According to MACE-MPA-0 (machine-learned potential), cubic nickel diarsenide (Fm-3m, #225) (+1.5% uniaxial deformation along [110], cell otherwise fixed) has a lowest optical phonon at the zone centre (negative if imaginary) of 122.9 cm⁻¹.